LDA gives the (110) facet of Zr3GeO (space group No. 63) (thickness t = 13.4 Å) a density of states within about 0.2 eV of the Fermi energy of 0.691 states/eV per atom.

LDA predicts that the (11-20) facet of SrAgCu (space group No. 187) (thickness t = 8.9 Å) has a density of states within about 0.2 eV of the Fermi energy of 0.469 states/eV per atom.

HSEsol predicts that the (100) surface of Hf6MoAl (space group I4/mmm) (6.8 Å film) has a density of states within about 0.2 eV of the Fermi energy of 0.737 states/eV per atom.

LDA gives BaMg5Au2 (space group No. 71) a density of states within about 0.2 eV of the Fermi energy of 0.579 states/eV per atom.

HSE06 gives the (100) surface of Au3In4Sn2 (space group I-4m2) (9.3 Å film) a density of states within about 0.2 eV of the Fermi energy of 0.340 states/eV per atom.

mBEEF predicts that LiCaSn (space group No. 187) has a density of states within about 0.2 eV of the Fermi energy of 0.382 states/eV per atom.

v2-sregTM gives the (10-10) facet of WMoC (space group No. 164) (thickness t = 10.5 Å) a density of states within about 0.2 eV of the Fermi energy of 0.634 states/eV per atom.

r2SCAN+SOC gives the (001) facet of HfPtPd2 (space group No. 63) (thickness t = 9.2 Å) a density of states within about 0.2 eV of the Fermi energy of 0.327 states/eV per atom.